{"compound": "In2AlPAs2", "space_group": "P3m1", "method": "PET-MAD-S 1.6 (machine-learned potential)", "elastic constant C44 [GPa]": 27.55, "Poisson's ratio (Hill average)": 0.290, "Vickers hardness (empirical estimate) [GPa]": 4.674, "longitudinal speed of sound in a polycrystal [km/s]": 4.710, "transverse speed of sound in a polycrystal [km/s]": 2.560, "elastic Debye temperature [K]": 288.4}
{"compound": "VPd", "space_group": "P4/mmm", "method": "PET-OMAD-S (machine-learned potential)", "elastic constant C44 [GPa]": 137.3, "Poisson's ratio (Hill average)": 0.262, "longitudinal speed of sound in a polycrystal [km/s]": 6.159, "transverse speed of sound in a polycrystal [km/s]": 3.496, "elastic Debye temperature [K]": 484.9}
{"compound": "ordered KNa0.5Li0.5S", "space_group": "P-4m2", "method": "PET-MAD-S 1.6 (machine-learned potential)", "elastic constant C44 [GPa]": 13.13, "Poisson's ratio (Hill average)": 0.279, "longitudinal speed of sound in a polycrystal [km/s]": 4.855, "transverse speed of sound in a polycrystal [km/s]": 2.689, "elastic Debye temperature [K]": 310.1}
{"compound": "Ti4IrCu3", "space_group": "P4mm", "method": "MACE-MPA-0 (machine-learned potential)", "elastic constant C44 [GPa]": 73.13, "Poisson's ratio (Hill average)": 0.342, "longitudinal speed of sound in a polycrystal [km/s]": 5.184, "transverse speed of sound in a polycrystal [km/s]": 2.539, "elastic Debye temperature [K]": 346.8}